crystal	symmetry	functional	remark	result
hexagonal Zr$_4$ZnN$_3$	P6$_3$/mmc, hexagonal	r2SCAN	-	ΔE$_f$ -1.50 eV per atom
tetragonal Ga$_2$AuPdSr	P4/nmm, tetragonal	r2SCAN	-	Fermi-level DOS including spin-orbit effects 0.47 per eV per atom
orthorhombic PdMg$_5$Y	Cmcm, orthorhombic	r2SCAN	-	average net Bader charge per Y atom 1.46 e; average net Bader charge per Mg atom 0.48 e; average net Bader charge per Pd atom -3.84 e
rhombohedral Al$_6$Ag$_{12}$Mg	R$\bar{3}$, rhombohedral	r2SCAN	-	principal component of the electric field gradient at the magnesium site -0.19 ×10²¹ V/m²; EFG asymmetry parameter η at the Mg site 0.00; abs(C$_Q$) for Mg 0.907 MHz; frequency of the uppermost Mg NQR line 0.272 MHz; principal component of the electric field gradient at the aluminum site -0.36 ×10²¹ V/m²; EFG asymmetry parameter η at the Al site 0.84
hexagonal Cr$_{30}$U$_2$P$_{19}$	P$\bar{6}$, hexagonal	r2SCAN	-	net spin magnetisation including spin-orbit coupling 6.93 μB per formula unit
orthorhombic Ta$_2$S	Pbcm, orthorhombic	r2SCAN	-	average net Bader charge per Ta atom 0.61 e; average net Bader charge per S atom -1.22 e
orthorhombic lithium chromate(V)	P2$_1$2$_1$2$_1$, orthorhombic	r²SCAN+U	-	T$_C$ 29 K; mean-field estimate of the ordering temperature 41 K; Curie–Weiss θ 41 K; bandwidth of the spin-wave dispersion 40 meV; spin stiffness D 70 meV Å²; exchange stiffness constant A$_{ex}$ 0.33 pJ/m
orthorhombic WNiRb$_2$S$_4$	Fddd, orthorhombic	r²SCAN+rVV10	-	W–S nearest-neighbor distance 2.23 Å; Ni–S nearest-neighbor distance 2.24 Å; Rb–S nearest-neighbor distance 3.39 Å
cubic AlCuCoHf	F$\bar{4}$3m, cubic	r2SCAN	-	mean atomic spin moment of cobalt including its induced spin density 1.25 Bohr magnetons
orthorhombic Al$_2$Ga$_2$Zn	Ibam, orthorhombic	r2SCAN	-	L* 92; CIELAB red-green coordinate a* 0.00; yellowness (b*) -1; C* 1
tetragonal GaZn$_4$Pt$_3$La$_2$	P$\bar{4}$m2, tetragonal	r2SCAN	metallic, and in good metals electrons carry most of the heat	ratio of bulk to shear moduli (K/G) 5.40; longitudinal elastic wave velocity (v$_l$) 3.62 km s⁻¹; shear-wave speed c$_s$ 1.40 km s⁻¹; average acoustic velocity 1.58 km s⁻¹; θ$_D$ 176 K; glass limit of κ$_{lat}$ 0.50 W/(m·K)
monoclinic NiTa$_2$Se$_7$	C2/m, monoclinic	r²SCAN+rVV10	-	bulk modulus B 39 GPa